Computed values

| Compound | Space group | System | Functional | Remark | Result |
|---|---|---|---|---|---|
| ordered HfGa0.75Al0.25 | Pmm2 | - | MS-B86bl | - | electronic DOS in a window of about ±0.2 eV centered on the Fermi energy 0.547 states/eV per atom |
| RhPbRbF6 | F-43m | constrained to the RbBaRhF6 lattice | RS-DDH | - | calculated lowest direct band-gap energy E_dir 5.248 eV |
| magnesium metagermanate | P4mm | - | DFT (LDA) | - | electron effective mass 0.25 m_e |
| americium oxychloride | P4/nmm | +1.5% [110] uniaxial strain | mBEEF | - | net magnetization 2.00 μB/atom |
| Lu3PtAu2 | P4/mmm | - | WC | - | electronic DOS in a window of about ±0.2 eV centered on the Fermi energy 0.540 states/eV per atom |
| Sc2CdO4 | P-42m | - | TM | - | calculated lowest direct band-gap energy E_dir 2.760 eV |
| Fe8PtCo2 | C2/m | - | EAM (force field) | - | bulk modulus 202 GPa |
| wolframite-type nickel molybdate | - | parallel spins | DFT (LDA) | - | cell volume per atom 9.8 Å^3/atom |
| Ni4YMg | F-43m | -1% [110] uniaxial strain | DFT (r2SCAN) | - | electronic DOS in a window of about ±0.2 eV centered on the Fermi energy 0.756 states/eV per atom; E_strain 0.746 meV atom⁻¹; axial stress under uniaxial loading (tensile positive) -1.682 GPa |
| PdPtRhNb | P4mm | - | PET-OMat-S (machine-learned potential) | - | elastic constant C44 95.68 GPa; maximum zone-centre vibrational frequency of the computational cell 256.3 cm⁻¹; Poisson's ratio from the Hill-averaged bulk and shear moduli 0.331; longitudinal sound velocity vl (polycrystalline) 4.757 km/s; vt (polycrystal) 2.392 km/s; θD^el 318.9 K |
| Pd4RuSc5 | P4/mmm | - | SevenNet-l3i5 (machine-learned potential) | - | elastic constant C44 29.47 GPa; Poisson's ratio from the Hill-averaged bulk and shear moduli 0.402; longitudinal sound velocity vl (polycrystalline) 4.794 km/s; vt (polycrystal) 1.944 km/s; θD^el 250.6 K |
| Cr3B4 | Immm | at a pressure of 12 GPa | DFT (r2SCAN) | - | electronic DOS in a window of about ±0.2 eV centered on the Fermi energy 0.567 states/eV per atom |
| ZnMg2Se2Te | I-4m2 | [100]–[001] shear strain: +2.25% | GW (G0W0@r2SCAN) | - | calculated lowest direct band-gap energy E_dir 3.199 eV |
| SnVTi2 | Cmcm | constrained to the Ti2NbSn lattice | BLYP | - | electronic DOS in a window of about ±0.2 eV centered on the Fermi energy 1.122 states/eV per atom |
| Pd8W | I4/mmm | - | MACE-MPA-0 (machine-learned potential) | - | elastic constant C44 94.50 GPa; Poisson's ratio from the Hill-averaged bulk and shear moduli 0.332; longitudinal sound velocity vl (polycrystalline) 4.676 km/s; vt (polycrystal) 2.344 km/s; θD^el 314.9 K |
| BiDySr2O6 | Fm-3m | at a pressure of 4 GPa | PBEsol+SOC | - | net magnetization 0.49 μB/atom |
| tantalum diarsenide | C2/m | - | DFT (PBEsol) | - | cell volume per atom 17.7 Å^3/atom |
| Ti3NiRh2 | P4/mmm | - | PET-OMat-S (machine-learned potential) | - | G_Hill 44.17 GPa; E_Hill 122.2 GPa; elastic constant C11 234.8 GPa; elastic constant C12 132.6 GPa; elastic constant C13 156.2 GPa; elastic constant C33 209.1 GPa |
| Cu7Ru3 | Cm | - | DFT (r2SCAN) | - | electronic DOS in a window of about ±0.2 eV centered on the Fermi energy 0.771 states/eV per atom |
| CdI2-type silicon disulfide | P-3m1 | [0001]–[11-20] shear strain: +6.75% | r2SCANh | - | calculated lowest direct band-gap energy E_dir 2.875 eV |
| AlIrNbLi | F-43m | - | PET-OMat-S (machine-learned potential) | - | cell volume per atom 14.7 Å^3/atom |
| V2PtGe4 | R-3m | - | MACE-MPA-0 (machine-learned potential) | without LO-TO splitting | maximum zone-center phonon frequency (no LO-TO splitting) 239 cm⁻¹ |
| In3Ga5As8 | R3m | at 1 GPa | DFT (r2SCAN) | - | ΔV/V -1.557 % |
| KUF6 | R-3 | - | BLYP+U | - | cell volume per atom 19.3 Å^3/atom |